Calculated properties

Calculations on B bound to the Mo vacancy in molybdenum phosphide [P$\bar{6}$m2] (B coordinated by 3 P and 3 Mo) with r2SCAN meta-GGA yield a shortest B-P distance of 1.94 Å, a shortest B-Mo distance of 2.40 Å, a distance of B from the nearest ideal P site (an occupied one) of 1.84 Å and a distance of B from the nearest vacated Mo site of 2.4 Å.